Calculated properties

Within DFT (PBEsol), the (110) facet of europium ruthenium hydride Eu2RuH6 (space group Fm-3m) (10.4 Å thick film) is found to have a distance between the film's outermost nuclei of 9.923 Å and a shortest distance between two atoms of 1.702 Å.

When CoFe (Pm-3m) is measured, the ordered moment is 3 μB (B2, for Fe, ordered alloy, approximate value, polarised neutron diffraction). intermetallic CoFe (space group Pm-3m) was studied in DFT-LDA, where its density of states within about 0.4 eV of the Fermi level equals 1.067 states/eV per atom, its spin polarisation near the Fermi level equals -66.94 % and its largest spin moment on one atom equals 2.560 μB.

Pd_Li in dilithium oxide (space group Fm-3m) (1 in every 32 substituted) was studied in r²SCAN+rVV10 (remark: doubtful: the run may have ended in a false, metastable or unconverged electronic or spin state), where its substitution energy equals 5.60 eV.

intermetallic IrCo2Pt(11-20) (space group R-3m) (4.0 Å thick film) was studied in SOGGA (remark: doubtful), where its spin polarisation near the Fermi level equals -43.75 %.

Within DFT (PBEsol), intermetallic Ta8V (space group I4/mmm) is found to have a computed band gap of 0.00 eV.

Within LAK, a neutral Cs vacancy (16-fold site) in Cs4BeP2 (space group R-3m) (28-atom cell, from the pure elements) (remark: doubtful: it includes the strain energy of another functional's geometry) is found to have a formation energy of 1.62 eV.

Within mTASK, Zn_Li (site 1 of 2) in Li2BeSiSe4 (space group I-4) (25% Zn doping) is found to have a computed widest gap near the Fermi level of 3.791 eV and a computed gap between filled and empty levels of 0.000 eV.

A (001)-oriented film of intermetallic Y3Sc2 (film thickness ca. 8 Å, Miller–Bravais indices {11-21} in the underlying hexagonal lattice) was studied in DFT (PBEsol), where its density of states within about 0.2 eV of the Fermi level equals 1.948 states/eV per atom.